formula  space group  theory  result
La2ZnPtO6  R-3  DFT (r2SCAN)  softest optical mode frequency at q = 0 (negative if unstable) 51.63 cm^-1
BaHfAu2Ga2 intermetallic  Amm2  r2SCAN+SOC  D(E) averaged from about 0.4 eV below to about 0.4 eV above E_F 0.378 states/eV per atom